Computed values

At the PET-OMAD-S (machine-learned potential) level, Y2GaTe (space group R-3m) shows an incompressibility of 62 GPa. At the PBEsol level, AlVO4 (space group #63) shows an incompressibility of 114 GPa. According to PBEsol, RuPtNiAl3 (space group P4mm) has an incompressibility of 198 GPa. At the SevenNet-0 (machine-learned potential) level, TaNb6 (space group #139) shows an incompressibility of 179 GPa. According to MACE-MPA-0 (machine-learned potential), Zr6Al2P (space group #189) has an incompressibility of 105 GPa. At the PBEsol level, HgZn4Te5 (space group #44) shows an incompressibility of 48 GPa. At the PBEsol level, Nb4C2SiGe (space group #187) shows an incompressibility of 212 GPa. At the r²SCAN level, Y2FeGa6 (space group #225) shows an incompressibility of 84 GPa. At the PET-OMat-S (machine-learned potential) level, VRh2Pt (space group Ama2) shows an incompressibility of 241 GPa. According to PET-OMat-S (machine-learned potential), Sc2Mn3Al (space group #166) has an incompressibility of 113 GPa. According to SevenNet-l3i5 (machine-learned potential), Sc8RuPtPd4Zn2 (space group #12) has an incompressibility of 104 GPa. At the MACE-MPA-0 (machine-learned potential) level, In2SbTe (space group #123) shows an incompressibility of 47 GPa.